Calculated properties

Ge2Si5C (space group P3m1)
functional: GFN1-xTB (tight binding)
density of states within about 0.4 eV of the Fermi energy: 0.170 states/eV per atom